DFT results

| crystal | space group | method | result |
|---|---|---|---|
| YHf3N4 | C2/m | DFT (r2SCAN) | density 11.58 g/cc; ΔE vs. competing phases 34 meV/atom; crystal binding energy relative to isolated atoms 7.21 eV/atom; total DOS at the Fermi energy 0.27 per eV per atom |
| thortveitite-type Sc2Ge2O7 | - | r2SCAN0 | net magnetic moment μ 0.00 μ_B/atom |